Calculated properties

formula & space group & theory & result \\
\hline
Mn2Rh9Ir & P4/mmm & r²SCAN & density of states at the Fermi level with spin-orbit coupling 0.99 per eV per atom; cohesive energy with SOC 5.17 eV per atom \\
AgCrTaS₄ & Imma & r²SCAN & density of states at the Fermi level with spin-orbit coupling 0.36 per eV per atom \\
PdPtCuAu & P4mm & r²SCAN & density of states at the Fermi level with spin-orbit coupling 0.61 per eV per atom \\
LaMg₂Pd₂Sn₂ & R3̄m & r²SCAN & density of states at the Fermi level with spin-orbit coupling 0.45 per eV per atom \\